Computed values

Within r²SCAN, Ti on Si's site at the Frank partial of interstitial type in Si [Fd-3m] (Burgers vector 1/3⟨111⟩, line along ⟨110⟩, fault plane (111), core structure: 5/7 ring, with every atom fourfold, one defect per 15.4 Å of line) (remark: this method missed its lab check) is found to have a dislocation binding energy for a Fermi level 0.16 eV above the valence band maximum, positive if attractive of 1.85 eV and a dislocation binding energy for a Fermi level 0.42 eV above the valence band maximum, positive if attractive of 1.85 eV.